Simulation summary

At the GGA-PBEsol level, Fe migration by the interstitial mechanism in β-Ga2O3 [C2/m] (path: the lowest for long-range travel along one line, charge +3) (remark: a rival form or path lies close; not checked against measurements) shows a migration volume (positive if pressure raises the barrier) of -1.1 Å³.